Simulation summary

formula  symmetry  system  functional  remark  electron effective mass m* [m0]
anatase hafnium oxide  I4_1/amd  ε_biax = -0.5% in the (001) plane  vdW-DF  -  0.65
germanium phosphide  -  2D form, ε_biax = +1% in plane  PBEsol  -  0.26
cubic perovskite rubidium germanium iodide  -  -  TPSS  -  0.10
orthorhombic AlGa3N4  Amm2  uniaxial strain ε = -1% along [010]  PBEsol  -  0.20
SnCSi2O8  Imm2  at 5 GPa  PBEsol  -  0.40
cubic CuNa3Cl4  P-43m  -  PW91  -  0.43
Ga3AlP4  P3m1  -1% uniaxial strain along [0001]  WC  -  0.17
cubic Tl2TeCl6  Fm-3m  uniaxial strain ε = -2% along [001]  GLLB-SC  -  0.50
monoclinic PtHfS2Se2  P2/m  -  rev-vdW-DF2  doubtful  0.45
rhombohedral ZrSiC2  R3m  uniaxial strain ∥ [0001]: +1.6%, transverse dimensions constant  rSCAN  -  0.51
rhombohedral lithium bismuthate  R-3c  -  PBE  -  0.40
Tl4Ga4SSe7  P3m1  -  r2SCAN+D3(BJ)  -  0.08
tetragonal LaTeF  P4/nmm  -  PBEsol  -  0.41
monoclinic Al3ScN4  Cm  -  PBEsol  -  0.31
SnGeO4  Pnc2  -3% biaxial strain in the (001) plane  revTPSS  -  0.21
tetragonal RbCsF2  P4/mmm  -  rSCAN  -  0.43
monoclinic Mo2W2S3Se5  Pm  ε_biax = +2.4% in the (001) plane  GFN1-xTB (tight binding)  -  0.78
Ba3HfSn2O9  P4/mmm  -  mBJ  -  0.32
tetragonal Zr2HfSiO8  I-4  -  PBEsol  -  2.85
monoclinic SnGa2Cd3O8  Cm  (001) biaxial strain, ε_∥ = +2.4%, ε_⊥ = 0  r2SCAN+rVV10  -  0.18
trigonal BiGaO4  P3_121  ε_biax = +3% in the (0001) plane  PBE  -  0.43
monoclinic Mg4S3Te  Pm  uniaxial strain ε = +0.75% along [010]  SCAN  -  0.26
BaSnGe3O9  P-6c2  at 16 GPa  SCAN  -  0.41
2H-CuGaO2  P63/mmc  +2% biaxial strain in the (0001) plane  RPBE  -  0.46